Calculated properties

Within HSE06 hybrid DFT, Y3In3Se2S4 (space group P1, No. 1) (remark: doubtful: it includes the strain energy of another functional's geometry) is found to have a ΔE_mix vs. R3m YInSe2 and R3m YInS2 of 0.833 meV atom⁻¹.